First-principles data

We ran PBEsol on the (110) surface plane of cubic zirconium nitride (9.7-Å-thick slab) and found that its mean distance to the nearest neighbour is 2.202 Å, its distance between the film's outermost nuclei is 7.895 Å and its shortest distance between two atoms is 2.159 Å.
We ran PBEsol on the (10-10) surface plane of Ti3CN2 (P-3m1, trigonal) (10.4-Å-thick slab) and found that its mean distance to the nearest neighbour is 2.005 Å, its distance between the film's outermost nuclei is 9.133 Å and its shortest distance between two atoms is 1.883 Å.
When the (001) surface plane of Ta3Ge2Si4 (C222, orthorhombic) (6.7-Å-thick slab) is calculated with PBE, the mean distance to the nearest neighbour is 2.615 Å, the distance between the film's outermost nuclei is 4.707 Å and the shortest distance between two atoms is 2.602 Å.
We ran PBEsol on the (010) surface plane of MnFeCo2 (Imm2, orthorhombic) (4.0-Å-thick slab) and found that its mean distance to the nearest neighbour is 2.336 Å, its distance between the film's outermost nuclei is 2.409 Å and its shortest distance between two atoms is 2.297 Å.
When a sheet of MoSeTe (C2/m, monoclinic) (1L nanosheet) is calculated with PBE+D3(BJ), the mean distance to the nearest neighbour is 2.593 Å, the height between the outermost atoms is 3.683 Å, the lattice constant a is 3.394 Å and the lattice constant b is 5.859 Å.
We ran PBEsol on the (100) surface plane of InGa4 (P4/nbm, tetragonal) (8.6-Å-thick slab) and found that its mean distance to the nearest neighbour is 2.691 Å, its distance between the film's outermost nuclei is 6.942 Å and its shortest distance between two atoms is 2.656 Å.
When the (0001) surface of Ni3Sn (P63/mmc) (8.4 Å film) is calculated with PBEsol, the mean distance to the nearest neighbour is 2.512 Å, the distance between the film's outermost nuclei is 6.629 Å and the shortest distance between two atoms is 2.482 Å.
We ran PBE on the (010) surface of W2GeSi3 (Amm2) (9.2 Å film) and found that its mean distance to the nearest neighbour is 2.542 Å, its distance between the film's outermost nuclei is 7.508 Å and its shortest distance between two atoms is 2.495 Å.
When the (100) surface plane of o-hafnium oxide (Pca2_1, orthorhombic) (5.2-Å-thick slab) is calculated with PBEsol, the mean distance to the nearest neighbour is 1.964 Å, the distance between the film's outermost nuclei is 4.313 Å and the shortest distance between two atoms is 1.918 Å.
When the (010) surface plane of FeNiB2 (Amm2, orthorhombic) (8.7-Å-thick slab) is calculated with PBE, the mean distance to the nearest neighbour is 1.934 Å, the distance between the film's outermost nuclei is 7.220 Å and the shortest distance between two atoms is 1.732 Å.
We ran PBEsol on the (010) surface plane of CoAuInBi (Pmn2_1, orthorhombic) (21.3-Å-thick slab) and found that its mean distance to the nearest neighbour is 2.643 Å, its distance between the film's outermost nuclei is 21.02 Å and its shortest distance between two atoms is 2.594 Å.
When the (100) surface plane of LiFeP (P4/nmm, tetragonal) (3.7-Å-thick slab) is calculated with PBEsol (remark: doubtful), the mean distance to the nearest neighbour is 2.265 Å, the distance between the film's outermost nuclei is 1.941 Å and the shortest distance between two atoms is 2.126 Å.
We ran PBEsol on the (100) surface plane of PtPdSi2 (Pmn2_1, orthorhombic) (3.5-Å-thick slab) and found that its mean distance to the nearest neighbour is 2.407 Å, its distance between the film's outermost nuclei is 2.556 Å and its shortest distance between two atoms is 2.407 Å.
When the (11-20) surface plane of TaMoC2 (P-6m2, hexagonal) (5.9-Å-thick slab) is calculated with LDA, the mean distance to the nearest neighbour is 2.066 Å, the distance between the film's outermost nuclei is 4.305 Å and the shortest distance between two atoms is 1.984 Å.
When the (010) surface plane of yttrium oxide (Pccn, orthorhombic) (18.2-Å-thick slab) is calculated with r2SCAN, the mean distance to the nearest neighbour is 2.165 Å, the distance between the film's outermost nuclei is 16.79 Å and the shortest distance between two atoms is 2.018 Å.
We ran LDA on the (100) surface plane of θ-Al2Cu (11.9-Å-thick slab) and found that its mean distance to the nearest neighbour is 2.461 Å, its distance between the film's outermost nuclei is 10.56 Å and its shortest distance between two atoms is 2.373 Å.
When the (11-20) surface plane of InGaNSb (P3m1, trigonal) (5.8-Å-thick slab) is calculated with PBEsol, the mean distance to the nearest neighbour is 2.129 Å, the distance between the film's outermost nuclei is 4.907 Å and the shortest distance between two atoms is 1.849 Å.
When the (100) surface plane of Cd2ZnS3 (C2, monoclinic) (18.0-Å-thick slab) is calculated with r2SCAN, the mean distance to the nearest neighbour is 2.397 Å, the distance between the film's outermost nuclei is 16.53 Å and the shortest distance between two atoms is 2.256 Å.
We ran PBEsol on the (010) surface plane of TiMo (Cmmm, orthorhombic) (6.9-Å-thick slab) and found that its mean distance to the nearest neighbour is 2.641 Å, its distance between the film's outermost nuclei is 4.622 Å and its shortest distance between two atoms is 2.639 Å.
We ran rev-vdW-DF2 on a sheet of CoNiI4 (C2/m, monoclinic) (1L nanosheet) and found that its mean distance to the nearest neighbour is 2.656 Å, its height between the outermost atoms is 2.975 Å, its lattice constant a is 3.883 Å and its lattice constant b is 6.678 Å.
When the (010) surface of Ti2NbCN2 (Imm2) (6.4 Å film) is calculated with r2SCAN, the mean distance to the nearest neighbour is 2.082 Å, the distance between the film's outermost nuclei is 4.494 Å and the shortest distance between two atoms is 2.008 Å.
We ran PBE on the (001) surface plane of β-silver selenide (15.4-Å-thick slab) and found that its mean distance to the nearest neighbour is 2.653 Å, its distance between the film's outermost nuclei is 14.80 Å and its shortest distance between two atoms is 2.539 Å.
When the (001) surface plane of MnP-type nickel monosilicide (11.3-Å-thick slab) is calculated with PBE, the mean distance to the nearest neighbour is 2.284 Å, the distance between the film's outermost nuclei is 9.934 Å and the shortest distance between two atoms is 2.259 Å.
When the (11-20) surface plane of Hg4CdSeTe4 (R3m, rhombohedral) (6.8-Å-thick slab) is calculated with PBEsol, the mean distance to the nearest neighbour is 2.724 Å, the distance between the film's outermost nuclei is 5.033 Å and the shortest distance between two atoms is 2.601 Å.